| Compound | Space group | Case | Theory | Theoretical smallest direct gap [eV] | experiment |
|---|---|---|---|---|---|
| fluorite magnesium fluoride | - | - | PBE+D3 | 6.942 | MgF2 (P42/mnm): band gap 12.0 eV |
| Ca2TiSnO6 (calcium titanium tin oxide) | P4/mmm, tetragonal | at 12 GPa | B3LYP | 4.438 | - |